Computed values

According to DFT-r2SCAN, YAlGeTe (P-3m1) has an elastic shear modulus of 16 GPa and an elastic modulus (E) of 40 GPa.